DFT results

Rh3Cu in I4/mmm, neutral Rh vacancy (site 1 of 2), 32-atom cell by HSE06 => N(E) within ~0.4 eV of EF 0.799 states/eV per atom
CaPt3Cu2 in P6/mmm, neutral Ca interstitial, 36-atom cell by WC => N(E) within ~0.4 eV of EF 0.536 states/eV per atom
rock-salt ZrN, chromium-for-zirconium substitution (CrZr), 3.7% Cr doping by r2SCAN => N(E) within ~0.4 eV of EF 0.322 states/eV per atom, electron spin polarization in an energy window around EF 4.90 %, total magnetic moment per cell 2.495 Bohr magnetons, largest on-site spin moment 2.534 Bohr magnetons
AgCu2I4 in C2 by HSE06 => N(E) within ~0.4 eV of EF 0.564 states/eV per atom
triclinic IrTe2 by TM => N(E) within ~0.4 eV of EF 0.419 states/eV per atom
hexagonal TiTe2 in P6_3mc, arsenic-for-tellurium substitution (AsTe) (site 1 of 2), on 1 of 16 sublattice sites by LDA => N(E) within ~0.4 eV of EF 0.468 states/eV per atom
La2GaTe in Cmcm by MS-PBEl => N(E) within ~0.4 eV of EF 0.757 states/eV per atom
NbGe2 in P6422, Ti substituting for Nb, 1 in 9 by r2SCAN => N(E) within ~0.4 eV of EF 0.330 states/eV per atom
tetragonal Zr2Pd9Ga in P4/mmm, titanium-for-zirconium substitution (TiZr), on 1 of 4 sublattice sites by vdW-DF2 => N(E) within ~0.4 eV of EF 0.352 states/eV per atom
GdPt2Si2 in P4/nmm, Co substituting for Pt (5-fold site), 12.5% Co by r2SCAN => N(E) within ~0.4 eV of EF 0.457 states/eV per atom, electron spin polarization in an energy window around EF -2.12 %, total magnetic moment per cell 28.75 Bohr magnetons, largest on-site spin moment 7.118 Bohr magnetons
Pd8Si2S in P-1, neutral Pd-on-Si antisite, 33-atom cell by BLYP => N(E) within ~0.4 eV of EF 0.481 states/eV per atom
orthorhombic Hf3AlN in Cmcm, ruthenium-for-hafnium substitution (RuHf) (15-fold site), on 1 of 18 sublattice sites by rev-vdW-DF2 => N(E) within ~0.4 eV of EF 0.489 states/eV per atom
cubic CuGa4AlO8 in F-43m by HSEsol => N(E) within ~0.4 eV of EF 0.034 states/eV per atom
Zr8Bi in I4/mmm, neutral Bi interstitial, 27-atom cell by LDA => N(E) within ~0.4 eV of EF 1.118 states/eV per atom
orthorhombic Zr5Ge3 in Fmmm by LDA => N(E) within ~0.4 eV of EF 0.934 states/eV per atom
Y5Hf3N8 in R-3m by WC => N(E) within ~0.4 eV of EF 0.190 states/eV per atom
orthorhombic Sc6Zn5Sn in Cmmm by HSEsol => N(E) within ~0.4 eV of EF 0.495 states/eV per atom
Ta5NbRu6 in C2/m, neutral Ru vacancy (next to 2 Nb, 5 Ru and 6 Ta), 24-atom cell by AM05 => N(E) within ~0.4 eV of EF 0.669 states/eV per atom
rhombohedral Ti2Zr2MoC5 in R3m, hafnium-for-zirconium substitution (HfZr) (site 1 of 2), on 1 of 8 sublattice sites by vdW-DF3-opt1 => N(E) within ~0.4 eV of EF 0.273 states/eV per atom
hexagonal ThPtIn in P-62m, neutral thorium antisite on the indium site (ThIn), supercell of 27 atoms by PBEsol => N(E) within ~0.4 eV of EF 0.608 states/eV per atom
Ti2AlC MAX phase in P63/mmc, Mn substituting for Al, 25% Mn by HISS => N(E) within ~0.4 eV of EF 0.299 states/eV per atom, electron spin polarization in an energy window around EF 9.37 %, total magnetic moment per cell 3.411 Bohr magnetons, largest on-site spin moment 4.343 Bohr magnetons
MgIn9Ga2 in P4/mmm, neutral In vacancy (site 3 of 4), 24-atom cell by PBEsol => N(E) within ~0.4 eV of EF 0.468 states/eV per atom
rhombohedral TiW2Mo4Al in R-3m, iron-for-molybdenum substitution (FeMo) (next to 1 Al, 3 Ti and 4 W), on 1 of 16 sublattice sites by r²SCAN+SOC => N(E) within ~0.4 eV of EF 0.753 states/eV per atom
rhombohedral Y2Rh3Si in R-3m, neutral silicon antisite on the rhodium site (SiRh), supercell of 24 atoms by r²SCAN+rVV10 => N(E) within ~0.4 eV of EF 0.483 states/eV per atom